First-principles data

Compound  System  Functional  Remark  ¹⁷O quadrupolar coupling constant C_Q [MHz]
amorphous InGaZnO4  O atom (bonded to 2 In and 2 Ga; 3.16 Å from the defect) at an O vacancy holding one H (charge -1; as H on metal; the missing O was bonded to 1 In, 1 Ga and 2 Zn; nearest metals Ga at 1.7 Å, Zn at 2.0 Å, Zn at 2.4 Å, In at 3.1 Å and Ga at 3.2 Å)  HSE06 on r2SCAN geometries  such values missed their lab check; a learned potential made the glass; it may ionize in a larger cell; metals trap two of the electrons, and in HSE06 such forms are almost never as stable as charge +1  2.94